GGA-PBEsol run on CsBrF6 [R-3] finished: calculated smallest valence-to-conduction band gap at the same k-point = 4.026 eV
GGA-PBEsol run on tetragonal YOCl, +3% (001) biaxial strain finished: hole effective mass mh* harmonically averaged over directions = 1.022 m₀, strain energy per atom = 11.27 meV atom⁻¹, average in-plane stress (tensile positive) = 3.634 GPa
revPBE run on WAl3 [I4/mmm] finished: calculated Eg = 0.00 eV
revTPSS run on TiGe [P63/mmc] (remark: doubtful: it includes the strain energy of another functional's geometry) finished: ΔHf = -0.13 eV per atom